First-principles data

crystal; symmetry; method; remark; result
Mg2HgS3; Cc; DFT (r2SCAN); doubtful; hole effective mass mh* harmonically averaged over directions 0.724 m_0
Al5P2Sb3; No. 44; mTASK; -; hole effective mass mh* harmonically averaged over directions 0.324 m_0
Ag2PbSnS2Se2; No. 5; DFT (r2SCAN); -; "hole effective mass mh* harmonically averaged over directions 0.593 m_0; maximum phonon frequency at Γ (simulation cell) 333.2 cm^-1"
Ag2AlBSe4; No. 82; DFT (r2SCAN); -; "hole effective mass mh* harmonically averaged over directions 0.772 m_0; isotropic shear modulus μ (Hill approximation) 17.86 GPa; VRH-averaged elastic modulus E 49.32 GPa; maximum phonon frequency at Γ (simulation cell) 539.4 cm^-1; Poisson's ratio from the Hill-averaged bulk and shear moduli 0.381; speed of sound (longitudinal, polycrystalline) 4.136 km/s"
cadmium mercury zinc telluride (Cd2HgZnTe4); No. 115; DFT-PBEsol; -; "hole effective mass mh* harmonically averaged over directions 0.077 m_0; isotropic shear modulus μ (Hill approximation) 15.81 GPa; VRH-averaged elastic modulus E 42.30 GPa; single-crystal elastic constant C11 68.63 GPa; single-crystal elastic constant C12 24.68 GPa"
Ba2Sr2SSe3; No. 47; DFT-PBEsol; -; "hole effective mass mh* harmonically averaged over directions 0.462 m_0; isotropic shear modulus μ (Hill approximation) 26.29 GPa; VRH-averaged elastic modulus E 65.79 GPa; maximum phonon frequency at Γ (simulation cell) 210.0 cm^-1; Ba4SSe3–Sr4SSe3 mixing energy (Pmmm endmembers as reference) 23.33 meV per atom; Poisson's ratio from the Hill-averaged bulk and shear moduli 0.251"
NaPtPS2O2; No. 46; EV93; doubtful; hole effective mass mh* harmonically averaged over directions 2.995 m_0
potassium aluminum phosphide (K3AlP2); No. 72; DFT (r2SCAN); -; hole effective mass mh* harmonically averaged over directions 1.102 m_0